Computed values

polar orthorhombic (Pca21) ZrO2 with Y on 18.8% of the cation sites and compensating vacancies on 4.69% of the O sites (stress-free, one quasi-random Zr26Y6O61 cell) was studied in r2SCAN (remark: the polar phase is strongly distorted; a more distorted form of the stress-free polar phase is lower), where its average low-frequency dielectric constant at constant strain equals 28.7, its orientationally averaged ε∞ equals 4.77, its static dielectric constant along the long a axis at fixed strain equals 23.2, its constant-strain static dielectric constant, b-axis component equals 27.2 and its clamped static relative permittivity along the polar axis c equals 35.7.

the gas-phase dissociative ionization e⁻ + SiMe2(NHMe) → SiMe(NHMe) + CH3⁺ + 2 e⁻ was studied in PBE0-D3(BJ)//ωB97X-D3(BJ) (remark: not checked against measurements), where its thermodynamic threshold (T = 0 K) equals 12.13 eV.

Within r2SCAN + T-matrix and Boltzmann transport, substitutional calcium on the germanium site in zincblende Ge0.5Si0.5 (ordered structure, charge state -2, off-center Ca, free-carrier scattering neglected, defect concentration 1 × 10²⁰ cm⁻³) (remark: this method missed its lab check on dopants that give free carriers; the real, disordered material conducts heat much less well; rough, as an atom is too loosely held to be harmonic) is found to have a lattice thermal conductivity at 300 K with defect scattering from the mass difference only of 102 W/mK and a LTC at 300 K with the defect modelled solely by changes in interatomic force constants of 28.0 W/mK.

gaseous PH(iPr) (name: hydrido(isopropyl)phosphorus) was studied in r2SCAN-D4//ωB97X-D3(BJ) (remark: not checked against measurements), where its first vertical ionization energy equals 8.77 eV, its AIE (cation rearranges) equals 7.81 eV, its EA_v equals 0.82 eV, its EA (adiabatic) equals 0.92 eV and its vertical detachment energy of the anion equals 0.92 eV.

A free-standing (110) slab, 0.67 nm thick, of W (Im-3m, no. 229) (thickness: 3 atomic layers, top-side adsorbate: ordered N at 7 atoms/nm², temperature: 300 K, transport direction: [001]) was studied in r2SCAN (remark: not checked against measurements), where its ballistic conductance per unit width equals 8.27 G₀/nm, its G_ballistic/A equals 0.952 ×10¹⁵ S/m², its ratio of ballistic conductance per cross-sectional area to that of the bulk equals 1.09, its CRTA conductivity divided by the bulk value at identical τ equals 0.705 and its G_bal/G_bal,clean along the same crystal direction equals 0.749.

Within ωB97M-V/C-PCM//B3LYP-D4, the splitting of the silicon model compound Si(SiH3)2(OH)-SiH3 at the Si-Si bond by the HF2⁻ anion in water (extra explicit waters: 3, etchant: 1 M, mechanism: associative) (remark: this method missed its lab check; the change with temperature is unreliable; rough, as its top isn't a saddle) is found to have a log10 of the per-bond transition state theory rate in s⁻¹ at 80 °C in 1 M etchant of 0.5.

a shorted capacitor of polar (Pca21) Hf0.5Zr0.5O2 (001) between Mo(110) electrodes (8 cation planes thick, ordered alloy, bcc Mo strained to fit the film, abrupt single-domain model, polarization counted from cubic fluorite, with Ti in place of all the outermost cations at its top interface, polarized toward the top interface) was studied in TASK on r2SCAN+rVV10 geometries (remark: not checked against measurements), where its Φn(top interface) − Φn(stoichiometric top interface) equals 0.70 eV.

Within PBEsol on r2SCAN+rVV10 geometries, a vacuum-separated ZrO2 (010) slab containing 6 cation planes and constructed from the non-centrosymmetric orthorhombic structure (space group Pca2_1) (c-axis polarization, 3 H2O added to each side of the slab, in-plane cell area 27 Å²) (remark: the same calculation in r2SCAN+rVV10 missed its lab check) is found to have a γ_surf (mean of both faces, relative to the crystal and free H2O at 0 K) of -0.56 J/m² and an E_ads per H2O on the clean slab (negative if exothermic) of -1.268 eV.